Relaxed structures from a DFT study of interstitial H at the (011) twin boundary in monoclinic HfO2

They can include metastable forms and reference structures, such as a clean host or a free molecule. Learned potentials proposed many of the starting structures, and made any amorphous part.

A periodic cell (HHf80O160, charge +1), relaxed in r2SCAN:
241
Lattice="-3.3708 10.3634 -10.4455 3.3708 10.3634 10.4455 14.469 0 5.2227" pbc="T T T"
Hf -2.552 10.561 -8.832
O -0.721 9.607 -8.656
O -1.709 11.305 -7.014
O 3.417 11.29 -6.997
Hf 0.022 10.228 -6.724
Hf 5.145 10.214 -6.723
O -1.149 8.712 -6.026
O 3.968 8.704 -6.02
O -1.147 13.89 -6
O 0.67 6.51 -5.318
O 0.671 11.688 -5.316
O 5.792 11.687 -5.312
O 1.163 9.179 -5.094
O 6.279 9.174 -5.09
O 1.169 14.357 -5.087
O 2.981 6.98 -4.395
O 2.985 12.16 -4.386
O 8.106 12.153 -4.385
Hf -0.403 8.061 -4.114
Hf 4.706 8.057 -4.116
Hf -0.405 13.239 -4.106
Hf 4.712 13.24 -4.108
Hf 1.81 5.475 -3.689
Hf 1.81 10.645 -3.675
Hf 6.92 10.645 -3.677
Hf 1.811 15.829 -3.671
O 3.534 9.568 -3.403
O 8.654 9.571 -3.399
O 3.535 14.751 -3.401
O 0.236 6.583 -2.704
O 5.344 6.581 -2.703
O 0.238 11.764 -2.7
O 5.35 11.765 -2.702
O 10.438 11.765 -2.686
O 0.239 16.951 -2.696
O 0.736 3.916 -2.486
O 0.733 9.092 -2.479
O 5.845 9.093 -2.479
O 10.946 9.092 -2.464
O 0.731 14.278 -2.476
O 5.846 14.277 -2.477
O 2.548 6.114 -1.787
O 7.653 6.106 -1.771
O 2.547 11.289 -1.774
O 7.646 11.286 -1.766
O 2.547 16.477 -1.769
Hf 4.265 5.04 -1.509
Hf 4.27 10.214 -1.5
Hf 9.353 10.216 -1.475
Hf 4.272 15.395 -1.499
Hf 1.364 2.469 -1.12
Hf 1.375 7.621 -1.065
Hf 6.481 7.624 -1.069
Hf 11.602 7.609 -1.05
Hf 1.375 12.803 -1.063
Hf 6.481 12.81 -1.06
Hf 1.374 17.983 -1.063
Hf 11.596 12.812 -1.047
O 3.097 3.533 -0.752
O 3.098 8.699 -0.789
O 8.21 8.695 -0.789
O 3.1 13.881 -0.793
O 8.215 13.878 -0.793
O 4.919 6.506 -0.089
O 10.027 6.5 -0.084
O 4.912 11.687 -0.088
O 10.024 11.686 -0.08
O 4.909 16.877 -0.088
O 0.332 3.959 0.142
O 5.443 4.013 0.138
O 0.3 9.166 0.136
O 5.408 9.175 0.135
O 10.52 9.175 0.138
O 0.296 14.355 0.136
O 5.408 14.361 0.133
O 10.52 14.357 0.139
O 0.27 19.519 0.148
H 2.843 0.914 0.569
O 2.252 1.651 0.804
O 2.124 6.954 0.832
O 7.231 6.996 0.838
O 12.34 6.978 0.837
O 2.11 12.16 0.839
O 7.22 12.164 0.841
O 12.34 12.158 0.841
O 7.223 17.345 0.837
O 2.105 17.355 0.843
Hf 8.952 2.873 1.111
Hf 3.954 2.968 1.136
Hf 3.837 8.057 1.112
Hf 8.959 8.062 1.119
Hf 3.834 13.238 1.11
Hf 8.944 13.239 1.116
Hf 3.835 18.424 1.102
Hf 0.941 5.46 1.549
Hf 11.163 5.462 1.547
Hf 0.939 10.645 1.546
Hf 6.05 10.648 1.548
Hf 0.936 15.827 1.547
Hf 6.049 15.832 1.547
Hf 6.084 5.502 1.556
Hf 11.165 10.647 1.553
Hf 11.165 15.829 1.55
O 2.65 4.328 1.842
O 7.79 4.395 1.819
O 12.894 4.389 1.817
O 2.661 9.562 1.822
O 7.782 9.575 1.817
O 12.892 9.569 1.818
O 12.889 14.75 1.824
O 2.664 14.758 1.815
O 7.773 14.755 1.819
O 4.486 1.433 2.518
O 9.597 1.403 2.524
O 4.482 6.583 2.526
O 9.599 6.585 2.526
O 4.476 11.766 2.524
O 9.593 11.768 2.526
O 9.589 16.949 2.521
O 4.476 16.957 2.519
O 10.095 3.912 2.748
O 4.973 9.096 2.749
O 10.09 9.096 2.748
O 4.972 14.278 2.744
O 10.083 14.279 2.749
O 4.953 19.474 2.737
O 10.086 19.461 2.744
O 5.002 3.941 2.753
O 1.686 6.11 3.442
O 1.673 11.289 3.449
O 6.782 16.475 3.448
O 6.804 6.124 3.45
O 11.905 6.103 3.451
O 6.787 11.291 3.451
O 11.902 11.288 3.454
O 1.672 16.471 3.451
O 11.9 16.474 3.451
Hf 3.403 5.035 3.738
Hf 8.524 5.032 3.726
Hf 13.624 5.037 3.717
Hf 3.398 10.213 3.722
Hf 8.513 10.216 3.721
Hf 13.629 10.212 3.722
Hf 3.402 15.397 3.718
Hf 8.507 15.395 3.722
Hf 13.625 15.392 3.723
Hf 10.717 17.982 4.149
Hf 5.627 2.441 4.17
Hf 10.733 2.44 4.159
Hf 5.616 7.628 4.163
Hf 10.734 7.625 4.159
Hf 5.613 12.803 4.156
Hf 10.729 12.805 4.157
Hf 5.612 17.992 4.151
O 7.348 3.522 4.433
O 12.474 3.511 4.434
O 2.23 8.7 4.437
O 7.342 8.702 4.431
O 12.463 8.692 4.429
O 2.226 13.881 4.424
O 7.337 13.882 4.433
O 12.455 13.881 4.432
O 12.445 19.061 4.429
O 4.043 6.504 5.139
O 9.161 6.503 5.136
O 14.276 6.485 5.137
O 4.041 11.684 5.137
O 9.157 11.685 5.134
O 14.271 11.682 5.135
O 9.149 16.866 5.131
O 14.266 16.863 5.137
O 14.341 1.32 5.168
O 9.66 3.991 5.359
O 4.539 9.174 5.365
O 9.656 9.172 5.352
O 4.534 14.36 5.353
O 9.646 14.353 5.359
O 6.355 6.977 6.062
O 11.469 6.978 6.062
O 6.349 12.158 6.063
O 11.466 12.163 6.062
O 11.449 17.335 6.057
Hf 13.187 2.88 6.338
Hf 8.083 8.048 6.326
Hf 2.963 8.056 6.338
Hf 13.195 8.052 6.335
Hf 2.957 13.239 6.317
Hf 8.076 13.233 6.33
Hf 13.193 13.238 6.333
Hf 13.159 18.391 6.329
Hf 10.295 5.466 6.771
Hf 5.181 10.644 6.771
Hf 10.305 10.643 6.758
Hf 10.284 15.818 6.771
O 12.025 4.39 7.04
O 6.907 9.566 7.038
O 12.028 9.569 7.037
O 6.897 14.743 7.048
O 12.016 14.752 7.042
O 8.723 6.581 7.746
O 13.844 6.576 7.744
O 8.729 11.758 7.74
O 13.834 11.765 7.746
O 3.61 11.775 7.751
O 13.83 16.949 7.751
O 14.33 3.906 7.971
O 4.103 9.103 7.983
O 9.226 9.086 7.956
O 14.331 9.09 7.97
O 9.208 14.27 7.972
O 14.327 14.279 7.968
O 11.033 6.105 8.673
O 5.931 11.305 8.68
O 11.03 11.281 8.672
Hf 12.757 5.03 8.949
Hf 7.67 10.201 8.912
Hf 12.763 10.209 8.944
Hf 12.752 15.394 8.944
Hf 9.864 7.618 9.38
Hf 14.976 7.621 9.382
Hf 9.871 12.794 9.368
Hf 14.967 12.802 9.376
O 11.588 8.697 9.65
O 11.587 13.872 9.647
O 6.465 8.718 9.653
O 13.401 6.504 10.356
O 8.263 11.689 10.359
O 13.396 11.683 10.358
O 8.783 9.182 10.569
O 13.899 9.174 10.581
O 13.891 14.354 10.581
O 15.711 6.976 11.283
O 10.583 12.17 11.282
O 15.708 12.158 11.279
Hf 12.322 8.056 11.552
Hf 9.429 10.646 11.993
Hf 14.537 10.646 11.992
O 11.149 9.573 12.261
O 16.266 9.572 12.276
O 15.284 11.297 13.898
Hf 16.995 10.208 14.175

A periodic cell (HHf80O160, charge +1), relaxed in r2SCAN:
241
Lattice="-3.3708 10.3634 -10.4455 3.3708 10.3634 10.4455 14.469 0 5.2227" pbc="T T T"
Hf -2.275 10.379 -8.567
O -0.552 9.341 -8.339
O 1.243 11.537 -7.652
O -1.537 11.062 -6.709
O 3.569 11.068 -6.717
Hf 0.195 9.983 -6.43
Hf 5.299 9.992 -6.444
Hf 2.401 12.581 -6.008
O -0.989 8.474 -5.735
O 4.131 8.476 -5.738
O -0.989 13.659 -5.738
O 0.83 6.279 -5.033
O 0.833 11.461 -5.033
O 5.984 11.469 -5.028
O 1.323 8.949 -4.807
O 6.439 8.951 -4.812
H 9.828 11.239 -4.759
O 1.324 14.129 -4.815
O 3.136 6.761 -4.101
O 3.144 11.934 -4.109
O 8.357 11.872 -4.146
Hf -0.251 7.831 -3.833
Hf 4.863 7.833 -3.834
Hf -0.249 13.01 -3.832
Hf 4.866 13.014 -3.832
Hf 1.965 5.245 -3.403
Hf 1.969 10.422 -3.395
Hf 7.084 10.414 -3.397
Hf 1.972 15.594 -3.4
O 3.698 9.35 -3.128
O 8.823 9.349 -3.135
O 3.698 14.526 -3.126
O 0.391 6.36 -2.422
O 5.502 6.36 -2.419
O 0.393 11.537 -2.423
O 5.517 11.542 -2.427
O 10.63 11.583 -2.406
O 0.393 16.705 -2.432
O 0.882 3.694 -2.196
O 0.889 8.87 -2.199
O 6.013 8.874 -2.206
O 11.114 8.874 -2.199
O 0.89 14.045 -2.202
O 5.999 14.056 -2.192
O 2.695 5.874 -1.49
O 7.816 5.888 -1.498
O 2.705 11.065 -1.495
O 7.827 11.083 -1.51
O 2.702 16.235 -1.495
Hf 4.433 4.821 -1.232
Hf 4.43 9.99 -1.225
Hf 9.539 9.996 -1.217
Hf 4.427 15.165 -1.214
Hf 9.522 15.204 -1.179
Hf 1.556 2.245 -0.815
Hf 1.529 7.401 -0.789
Hf 6.647 7.4 -0.787
Hf 11.757 7.391 -0.781
Hf 1.529 12.576 -0.785
Hf 6.643 12.584 -0.78
Hf 11.752 12.586 -0.772
Hf 1.541 17.745 -0.789
O 3.244 3.27 -0.55
O 3.26 8.47 -0.524
O 8.368 8.485 -0.515
O 3.256 13.654 -0.513
O 8.367 13.666 -0.504
O 5.075 6.278 0.184
O 10.182 6.278 0.189
O 5.072 11.462 0.187
O 10.181 11.461 0.197
O 5.066 16.644 0.195
O 10.177 16.655 0.203
O 0.446 3.738 0.432
O 5.523 3.759 0.416
O 0.449 8.943 0.412
O 10.679 8.949 0.412
O 5.568 8.952 0.406
O 0.451 14.129 0.411
O 5.564 14.132 0.418
O 10.674 14.135 0.427
O 0.465 19.316 0.382
O 2.159 1.563 1.073
O 12.497 6.742 1.111
O 2.271 6.758 1.112
O 7.379 6.753 1.115
O 2.264 11.936 1.117
O 7.381 11.934 1.116
O 12.494 11.933 1.115
O 2.267 17.115 1.115
O 7.372 17.125 1.127
Hf 3.97 2.63 1.385
Hf 9.097 2.651 1.386
Hf 3.998 7.836 1.383
Hf 9.104 7.832 1.39
Hf 3.989 13.011 1.391
Hf 9.104 13.012 1.399
Hf 3.994 18.186 1.391
Hf 9.098 18.199 1.394
Hf 6.203 5.237 1.819
Hf 11.314 5.24 1.822
Hf 1.104 5.263 1.83
Hf 1.092 10.421 1.822
Hf 6.208 10.422 1.824
Hf 11.32 10.419 1.828
Hf 1.093 15.599 1.826
Hf 6.206 15.603 1.83
Hf 11.323 15.602 1.835
O 2.804 4.143 2.085
O 13.032 4.144 2.112
O 7.928 4.159 2.098
O 2.822 9.348 2.086
O 7.933 9.346 2.096
O 13.044 9.339 2.099
O 2.818 14.524 2.1
O 7.932 14.529 2.101
O 13.044 14.517 2.102
O 7.932 19.718 2.103
O 9.751 1.178 2.799
O 4.634 6.352 2.79
O 9.745 6.355 2.801
O 4.634 11.539 2.801
O 9.747 11.538 2.806
O 4.633 16.723 2.804
O 9.745 16.724 2.807
O 5.117 3.676 3.014
O 10.243 3.685 3.026
O 5.131 8.865 3.011
O 10.241 8.868 3.024
O 5.127 14.051 3.029
O 10.239 14.05 3.031
O 5.128 19.234 3.028
O 10.241 19.237 3.024
O 1.838 5.891 3.712
O 6.94 5.874 3.724
O 12.06 5.896 3.717
O 1.83 11.065 3.724
O 6.939 11.063 3.732
O 12.057 11.065 3.727
O 1.829 16.246 3.726
O 6.941 16.244 3.735
O 12.058 16.247 3.728
Hf 3.557 4.799 3.991
Hf 8.669 4.803 3.999
Hf 13.773 4.817 3.996
Hf 3.557 9.988 3.989
Hf 8.669 9.991 4
Hf 13.782 9.987 4
Hf 3.555 15.17 4.002
Hf 8.666 15.166 4.005
Hf 13.785 15.164 3.998
Hf 10.902 2.218 4.426
Hf 5.778 7.396 4.422
Hf 10.881 7.4 4.437
Hf 5.769 12.58 4.436
Hf 10.885 12.577 4.439
Hf 5.774 17.76 4.437
Hf 10.87 17.751 4.432
O 7.502 3.289 4.709
O 2.389 8.462 4.685
O 7.498 8.47 4.701
O 12.606 8.474 4.712
O 2.378 13.659 4.716
O 7.496 13.652 4.708
O 12.609 13.655 4.711
O 12.608 18.822 4.692
O 12.598 3.336 4.761
O 4.202 6.27 5.397
O 9.301 6.278 5.414
O 14.428 6.267 5.418
O 4.194 11.459 5.417
O 9.308 11.461 5.416
O 14.425 11.457 5.412
O 9.31 16.642 5.416
O 14.428 16.641 5.408
O 14.176 1.005 5.469
O 9.818 3.764 5.644
O 4.697 8.949 5.612
O 9.802 8.949 5.636
O 4.687 14.13 5.641
O 9.805 14.132 5.64
O 11.616 6.747 6.338
O 6.499 6.758 6.336
O 6.502 11.943 6.345
O 11.62 11.933 6.34
O 11.623 17.12 6.336
Hf 3.139 7.79 6.567
Hf 8.223 7.837 6.608
Hf 13.339 7.835 6.612
Hf 3.113 13.008 6.609
Hf 8.234 13.016 6.612
Hf 13.346 13.011 6.61
Hf 13.352 18.185 6.599
Hf 13.338 2.788 6.702
Hf 5.34 10.422 7.031
Hf 10.442 10.424 7.048
Hf 10.452 15.603 7.048
Hf 10.41 5.265 7.053
O 12.165 9.341 7.324
O 7.06 9.354 7.311
O 7.063 14.534 7.315
O 12.174 14.526 7.321
O 12.134 4.19 7.366
O 8.86 6.368 8.026
O 13.983 6.368 8.031
O 3.76 11.531 8.049
O 8.868 11.544 8.027
O 13.987 11.541 8.024
O 13.99 16.728 8.02
O 4.269 8.833 8.199
O 9.362 8.875 8.249
O 14.48 8.875 8.244
O 14.483 14.053 8.247
O 14.472 3.737 8.28
O 9.37 14.056 8.251
O 11.179 11.07 8.95
O 11.168 5.904 8.961
O 6.055 11.056 8.95
Hf 7.792 9.987 9.222
Hf 12.904 9.989 9.219
Hf 12.909 15.168 9.222
Hf 10.003 7.411 9.668
Hf 15.124 7.403 9.653
Hf 10.005 12.578 9.659
Hf 15.125 12.577 9.654
O 6.629 8.468 9.927
O 11.73 8.484 9.941
O 11.726 13.663 9.934
O 8.417 11.46 10.637
O 13.547 11.461 10.634
O 14.046 8.949 10.852
O 8.929 8.955 10.863
O 14.042 14.127 10.858
O 15.872 6.733 11.541
O 10.738 11.937 11.56
O 15.866 11.92 11.551
Hf 9.573 10.422 12.273
Hf 14.672 10.426 12.253
O 16.402 9.303 12.499
O 15.454 11.066 14.143
Hf 17.15 9.884 14.325

A periodic cell (HHf80O160, charge +1), relaxed in r2SCAN:
241
Lattice="-3.3708 10.3634 -10.4455 3.3708 10.3634 10.4455 14.469 0 5.2227" pbc="T T T"
Hf -2.4 10.607 -8.897
O -0.664 9.548 -8.648
O -1.672 11.232 -6.992
O 3.454 11.243 -6.998
Hf 0.06 10.161 -6.729
Hf 5.182 10.164 -6.72
O -1.093 13.834 -6.093
O -1.107 8.645 -6.031
O 4.002 8.655 -6.02
O 0.702 6.459 -5.313
O 0.703 11.646 -5.328
O 5.815 11.642 -5.314
O 1.196 9.132 -5.096
O 6.313 9.131 -5.092
O 1.196 14.325 -5.092
O 3.011 6.935 -4.389
O 3.006 12.121 -4.393
O 8.121 12.12 -4.388
Hf -0.377 8.01 -4.121
Hf 4.738 8.01 -4.121
Hf -0.37 13.189 -4.127
Hf 4.737 13.193 -4.116
Hf 1.838 5.421 -3.684
Hf 1.841 10.601 -3.685
Hf 6.951 10.6 -3.678
Hf 1.849 15.787 -3.665
O 3.564 9.524 -3.408
O 8.682 9.53 -3.41
O 3.569 14.709 -3.406
O 0.264 6.54 -2.698
O 5.382 6.538 -2.707
O 0.266 11.726 -2.716
O 5.375 11.719 -2.704
O 10.494 11.735 -2.702
O 0.272 16.908 -2.703
O 0.76 3.871 -2.478
O 0.762 9.048 -2.484
O 5.872 9.048 -2.48
O 10.994 9.06 -2.486
O 0.763 14.231 -2.485
O 5.878 14.23 -2.484
O 2.579 6.061 -1.78
O 7.686 6.062 -1.779
O 2.572 11.243 -1.781
O 7.686 11.244 -1.777
O 2.577 16.424 -1.769
Hf 4.315 4.983 -1.535
Hf 4.298 10.169 -1.508
Hf 9.412 10.168 -1.506
Hf 4.307 15.349 -1.501
Hf 1.409 2.414 -1.069
Hf 1.403 7.576 -1.075
Hf 6.514 7.575 -1.071
Hf 11.63 7.578 -1.073
Hf 1.406 12.762 -1.071
Hf 6.51 12.755 -1.07
Hf 11.63 12.76 -1.077
Hf 1.403 17.944 -1.066
O 3.151 3.464 -0.806
O 3.118 8.655 -0.789
O 8.237 8.653 -0.8
O 3.133 13.833 -0.799
O 8.241 13.828 -0.8
O 4.924 6.442 -0.088
O 10.055 6.461 -0.095
O 4.943 11.637 -0.093
O 10.06 11.64 -0.095
O 4.946 16.825 -0.091
O 5.452 3.944 0.125
O 0.313 3.975 0.128
O 0.322 9.129 0.128
O 5.431 9.124 0.132
O 10.549 9.13 0.125
O 0.328 14.312 0.127
O 5.44 14.311 0.129
O 10.554 14.307 0.122
O 0.33 19.502 0.131
O 2.146 6.882 0.826
O 7.245 6.933 0.832
O 12.363 6.938 0.833
O 2.14 12.114 0.833
O 7.252 12.116 0.834
O 12.37 12.13 0.818
O 2.137 17.309 0.841
O 7.255 17.301 0.834
O 2.132 1.824 0.884
Hf 3.936 2.739 1.067
Hf 8.982 2.826 1.105
Hf 3.863 8.03 1.106
Hf 8.979 8.015 1.102
Hf 3.865 13.193 1.107
Hf 8.98 13.189 1.107
Hf 3.869 18.372 1.105
H 3.122 5.26 1.182
Hf 6.095 5.42 1.541
Hf 11.188 5.425 1.537
Hf 0.804 5.473 1.537
Hf 0.962 10.607 1.54
Hf 6.082 10.605 1.542
Hf 11.198 10.606 1.534
Hf 0.969 15.785 1.541
Hf 6.083 15.783 1.543
Hf 11.198 15.78 1.538
O 2.755 4.494 1.664
O 7.8 4.335 1.817
O 12.918 4.347 1.812
O 2.681 9.515 1.818
O 7.803 9.523 1.812
O 12.925 9.532 1.802
O 2.695 14.709 1.811
O 7.813 14.709 1.808
O 12.934 14.713 1.789
O 4.526 1.334 2.511
O 9.622 1.357 2.519
O 4.485 6.526 2.512
O 9.611 6.54 2.515
O 4.505 11.716 2.518
O 9.621 11.719 2.515
O 4.508 16.9 2.519
O 9.627 16.901 2.516
O 4.94 3.856 2.73
O 10.111 3.87 2.74
O 4.998 9.044 2.739
O 10.117 9.053 2.733
O 5.003 14.229 2.74
O 10.122 14.231 2.733
O 5.007 19.405 2.738
O 10.123 19.413 2.743
O 1.684 6.053 3.422
O 6.8 6.056 3.446
O 11.923 6.069 3.443
O 1.703 11.245 3.445
O 6.814 11.242 3.445
O 11.936 11.254 3.431
O 1.701 16.423 3.447
O 6.82 16.425 3.445
O 11.937 16.425 3.438
Hf 8.543 4.987 3.719
Hf 13.642 4.988 3.703
Hf 3.428 10.174 3.719
Hf 8.544 10.173 3.712
Hf 13.659 10.175 3.708
Hf 3.43 15.351 3.716
Hf 8.547 15.351 3.713
Hf 13.663 15.352 3.713
Hf 3.445 5.027 3.773
Hf 5.648 2.392 4.149
Hf 10.748 7.583 4.148
Hf 10.763 12.763 4.148
Hf 10.754 2.396 4.15
Hf 5.654 7.59 4.157
Hf 5.645 12.761 4.153
Hf 5.648 17.937 4.153
Hf 10.767 17.94 4.151
O 7.363 3.477 4.425
O 12.483 3.469 4.42
O 2.261 8.654 4.429
O 7.372 8.654 4.423
O 12.472 8.671 4.421
O 2.259 13.834 4.424
O 7.374 13.832 4.418
O 12.489 13.838 4.417
O 12.493 19.02 4.423
O 14.317 1.289 5.136
O 4.071 6.466 5.136
O 9.178 6.461 5.127
O 14.269 6.479 5.138
O 4.07 11.641 5.132
O 9.185 11.645 5.125
O 14.299 11.641 5.124
O 9.19 16.825 5.126
O 14.302 16.823 5.128
O 9.676 9.135 5.348
O 9.683 14.315 5.344
O 9.677 3.951 5.35
O 4.568 9.133 5.356
O 4.567 14.311 5.353
O 6.379 6.942 6.059
O 11.481 6.947 6.056
O 6.38 12.118 6.061
O 11.493 12.121 6.052
O 11.501 17.301 6.053
Hf 13.211 2.824 6.322
Hf 2.994 8.023 6.34
Hf 8.111 8.012 6.33
Hf 13.189 8.052 6.321
Hf 2.993 13.193 6.327
Hf 8.11 13.192 6.318
Hf 13.223 13.196 6.324
Hf 13.225 18.379 6.326
Hf 10.32 5.423 6.763
Hf 5.207 10.608 6.769
Hf 10.313 10.613 6.759
Hf 10.331 15.786 6.755
O 12.061 4.357 7.033
O 6.935 9.53 7.038
O 12.041 9.546 7.037
O 6.939 14.71 7.024
O 12.054 14.711 7.032
O 8.751 6.54 7.74
O 13.816 6.569 7.747
O 3.64 11.727 7.745
O 8.748 11.723 7.742
O 13.863 11.725 7.739
O 13.865 16.909 7.741
O 14.37 3.89 7.953
O 9.246 9.05 7.959
O 4.133 9.056 7.968
O 14.354 9.056 7.964
O 9.254 14.229 7.951
O 14.36 14.235 7.962
O 11.051 6.056 8.674
O 5.941 11.245 8.69
O 11.059 11.247 8.666
Hf 7.669 10.159 8.93
Hf 12.788 10.173 8.944
Hf 12.789 15.355 8.935
Hf 12.765 4.982 8.957
Hf 9.889 7.581 9.377
Hf 15.006 7.587 9.385
Hf 9.907 12.764 9.363
Hf 15.002 12.763 9.374
O 6.508 8.647 9.643
O 11.618 8.654 9.646
O 11.62 13.836 9.645
O 13.432 6.456 10.352
O 8.313 11.644 10.353
O 13.427 11.642 10.354
O 8.814 9.135 10.57
O 13.928 9.13 10.577
O 13.921 14.313 10.575
O 15.742 6.937 11.276
O 10.62 12.114 11.275
O 15.736 12.119 11.28
Hf 12.358 8.004 11.551
Hf 9.478 10.579 11.993
Hf 14.567 10.604 11.99
O 11.191 9.52 12.264
O 16.295 9.533 12.263
O 15.303 11.248 13.895
Hf 17.033 10.176 14.167

A periodic cell (HHf80O160, charge +1), relaxed in r2SCAN:
241
Lattice="-3.3708 10.3634 -10.4455 3.3708 10.3634 10.4455 14.469 0 5.2227" pbc="T T T"
Hf -2.535 10.576 -8.917
O -0.807 9.507 -8.649
O -1.799 11.22 -7.013
O 3.311 11.224 -7.017
Hf -0.07 10.145 -6.747
Hf 5.035 10.143 -6.743
Hf 2.141 12.741 -6.313
O -1.246 8.63 -6.04
O 3.865 8.631 -6.031
O -1.25 13.825 -6.045
O 0.57 6.433 -5.327
O 0.569 11.622 -5.336
O 5.678 11.614 -5.333
O 1.063 9.109 -5.112
O 6.175 9.102 -5.105
O 1.062 14.291 -5.113
O 2.878 6.906 -4.401
O 2.88 12.093 -4.414
O 7.978 12.084 -4.407
Hf -0.514 7.988 -4.147
Hf 4.604 7.982 -4.134
Hf -0.503 13.173 -4.133
Hf 4.605 13.169 -4.135
Hf 1.71 5.393 -3.694
Hf 1.71 10.587 -3.708
Hf 6.813 10.567 -3.694
Hf 1.71 15.758 -3.693
O 3.426 9.491 -3.416
O 8.545 9.501 -3.422
O 3.434 14.68 -3.422
O 0.139 6.524 -2.713
O 5.257 6.506 -2.724
O 0.136 11.695 -2.723
O 5.243 11.693 -2.722
O 10.358 11.698 -2.713
O 0.138 16.876 -2.719
O 0.631 3.852 -2.481
O 0.635 9.028 -2.505
O 5.737 9.019 -2.492
O 10.855 9.027 -2.496
O 0.633 14.204 -2.498
O 5.745 14.205 -2.498
O 7.559 6.03 -1.792
O 2.46 6.053 -1.784
O 2.447 11.227 -1.805
O 7.553 11.218 -1.79
O 2.446 16.402 -1.793
Hf 4.199 4.95 -1.552
Hf 9.28 10.143 -1.52
Hf 4.165 10.152 -1.528
Hf 4.17 15.326 -1.519
Hf 1.274 2.368 -1.081
Hf 6.4 7.543 -1.096
Hf 1.264 7.581 -1.139
Hf 11.496 7.551 -1.088
Hf 1.275 12.733 -1.083
Hf 6.381 12.736 -1.088
Hf 11.502 12.721 -1.069
Hf 1.274 17.915 -1.082
O 2.994 3.467 -0.812
O 2.997 8.646 -0.771
O 8.115 8.621 -0.817
O 2.997 13.811 -0.808
O 8.109 13.807 -0.808
O 4.792 6.438 -0.105
O 9.925 6.432 -0.106
O 4.818 11.618 -0.108
O 9.927 11.613 -0.102
O 4.812 16.799 -0.107
O 0.17 3.904 0.13
O 5.312 3.93 0.105
O 0.232 9.071 0.123
O 5.342 9.126 0.12
O 10.42 9.102 0.117
O 0.2 14.278 0.117
O 5.308 14.287 0.116
O 10.419 14.287 0.119
O 0.196 19.467 0.117
H 2.742 6.026 0.549
O 2.005 1.74 0.825
O 2.152 6.763 0.785
O 7.111 6.918 0.818
O 12.237 6.907 0.815
O 2.024 12.066 0.813
O 7.131 12.108 0.819
O 12.24 12.09 0.818
O 2.01 17.272 0.821
O 7.119 17.276 0.823
Hf 3.734 2.809 1.083
Hf 8.85 2.804 1.088
Hf 8.852 7.985 1.092
Hf 3.854 8.08 1.118
Hf 3.737 13.169 1.093
Hf 8.859 13.174 1.1
Hf 3.734 18.35 1.091
Hf 8.844 18.351 1.097
Hf 5.958 5.394 1.529
Hf 11.066 5.395 1.528
Hf 0.841 10.572 1.531
Hf 5.984 10.614 1.537
Hf 11.063 10.574 1.528
Hf 0.838 15.757 1.527
Hf 5.95 15.76 1.529
Hf 11.065 15.759 1.534
Hf 0.719 5.31 1.595
O 7.678 4.322 1.797
O 12.795 4.321 1.812
O 2.55 4.356 1.77
O 2.55 9.44 1.824
O 7.69 9.507 1.8
O 12.794 9.501 1.799
O 2.56 14.674 1.803
O 7.681 14.688 1.798
O 12.791 14.681 1.8
O 4.375 1.343 2.5
O 9.489 1.334 2.502
O 4.386 6.546 2.499
O 9.497 6.515 2.505
O 4.381 11.695 2.507
O 9.499 11.697 2.507
O 4.376 16.878 2.505
O 9.493 16.88 2.507
O 9.985 3.846 2.725
O 4.852 3.859 2.718
O 9.995 9.025 2.73
O 4.901 9.053 2.734
O 4.873 14.208 2.73
O 9.989 14.208 2.729
O 4.871 19.391 2.725
O 9.982 19.391 2.73
O 6.688 6.039 3.43
O 11.813 6.046 3.434
O 1.561 6.054 3.413
O 1.586 11.222 3.423
O 6.703 11.236 3.432
O 11.804 11.216 3.432
O 1.573 16.401 3.43
O 6.686 16.404 3.432
O 11.802 16.4 3.435
Hf 3.293 4.976 3.703
Hf 8.416 4.963 3.704
Hf 13.524 4.957 3.71
Hf 3.302 10.147 3.719
Hf 8.424 10.144 3.707
Hf 13.524 10.149 3.698
Hf 3.298 15.325 3.704
Hf 8.413 15.328 3.702
Hf 13.529 15.324 3.704
Hf 10.616 2.367 4.13
Hf 10.632 7.553 4.141
Hf 5.515 12.74 4.144
Hf 10.634 12.737 4.141
Hf 5.512 17.916 4.137
Hf 10.628 17.917 4.139
Hf 5.527 7.553 4.151
O 12.345 3.446 4.41
O 7.238 3.453 4.407
O 2.123 8.639 4.427
O 7.247 8.634 4.415
O 12.374 8.623 4.415
O 2.129 13.812 4.418
O 7.242 13.814 4.413
O 12.363 13.804 4.41
O 12.354 18.993 4.413
O 14.166 1.248 5.119
O 3.941 6.437 5.111
O 9.062 6.436 5.115
O 14.241 6.432 5.149
O 3.943 11.616 5.121
O 9.06 11.615 5.117
O 14.176 11.597 5.118
O 9.056 16.797 5.115
O 14.17 16.794 5.116
O 9.549 3.923 5.337
O 4.439 9.106 5.339
O 9.56 9.103 5.34
O 4.439 14.286 5.346
O 9.556 14.285 5.333
O 6.255 6.908 6.041
O 11.376 6.902 6.041
O 6.254 12.089 6.043
O 11.369 12.09 6.043
O 11.366 17.275 6.043
Hf 13.059 2.777 6.311
Hf 2.865 7.988 6.321
Hf 7.982 7.989 6.319
Hf 13.087 7.992 6.319
Hf 2.863 13.168 6.32
Hf 7.983 13.16 6.307
Hf 13.095 13.164 6.316
Hf 13.092 18.35 6.314
Hf 10.191 5.394 6.75
Hf 10.204 15.755 6.739
Hf 5.082 10.578 6.756
Hf 10.195 10.578 6.752
O 11.925 4.32 7.028
O 6.806 9.499 7.026
O 11.925 9.502 7.022
O 6.807 14.679 7.019
O 11.928 14.682 7.018
O 8.62 6.514 7.725
O 13.708 6.513 7.74
O 3.509 11.7 7.731
O 8.623 11.693 7.727
O 13.743 11.688 7.725
O 13.734 16.877 7.727
O 9.117 9.026 7.95
O 9.125 14.198 7.937
O 14.217 3.841 7.963
O 4.002 9.026 7.951
O 14.23 9.019 7.952
O 14.231 14.202 7.951
O 10.916 6.034 8.661
O 5.818 11.225 8.658
O 10.933 11.217 8.655
Hf 7.543 10.144 8.927
Hf 12.657 10.142 8.93
Hf 12.663 15.321 8.925
Hf 12.623 4.965 8.952
Hf 9.752 7.558 9.366
Hf 14.867 7.561 9.38
Hf 9.764 12.73 9.361
Hf 14.876 12.733 9.363
O 6.37 8.63 9.634
O 11.485 8.627 9.633
O 11.488 13.809 9.631
O 13.294 6.435 10.347
O 8.179 11.625 10.338
O 13.301 11.616 10.337
O 8.678 9.11 10.56
O 13.791 9.105 10.566
O 13.798 14.286 10.562
O 15.61 6.907 11.267
O 10.493 12.093 11.263
O 15.611 12.088 11.264
Hf 9.319 10.581 11.973
Hf 14.435 10.577 11.977
O 11.044 9.504 12.246
O 16.159 9.498 12.251
O 15.17 11.223 13.877
Hf 16.896 10.141 14.15
